Compound	Space group	Functional	Hole effective mass (harmonic mean over directions) [m₀]
Bi2KLaLi2	P-3m1	WC	0.448